DFT results

r2SCAN predicts that orthorhombic Zr2MoMn2Fe (space group Cmcm) has a density of 7.53 g/cm³, an energy above competing phases of 59 meV/atom, a cohesive energy of 4.80 eV/atom and a states at Fermi level of 0.93 per eV per atom.